First-principles data

crystal  symmetry  system  method  remark  result
Al2C  P-3m1  -  OFR2  -  density of states within about 0.2 eV of the Fermi level 0.145 states/eV per atom
Al8Fe4Sc  I4/mmm  Ru substituting for Fe (Ru_Fe), 1 out of 8  DFT (r2SCAN)  -  density of states within about 0.4 eV of the Fermi level 0.450 states/eV per atom; spin polarisation near the Fermi level -30.97 %; net spin moment of the cell 11.89 μB; largest spin moment on one atom 2.028 μB
Zr2Y2N3  C2/m  -  hybrid DFT (HSE06)  -  density of states within about 0.2 eV of the Fermi level 0.277 states/eV per atom
Sr3Ba11  C2/m  Ca substituting for Sr (Ca_Sr) (12-fold site), 1 out of 6  DFT (LDA)  doubtful: it includes the strain energy of another functional's geometry  substitution energy 0.0 eV
Cu4C4N4Se3S  R3m  -  PBEsol+U  doubtful: it includes the strain energy of another functional's geometry  energy of mixing from CuCNS and CuCNSe in the R3m structure 1.225 meV/atom
Au2Nb3  I4/mmm  Zn substituting for Au (Zn_Au), 1 out of 10  DFT (PBEsol)  -  density of states within about 0.4 eV of the Fermi level 0.620 states/eV per atom
(100)-oriented IrFe2 surface  C2/m  4.2 Å thick film  BEEF-vdW  -  work function 4.8 eV
Bi3SbS6  -  (110) slab, slab thickness of about 8 Å, indexed in the ordered cell, S atoms nearest the surface replaced with Te  PBEsol+D3(BJ)  -  ionization potential 5.0 eV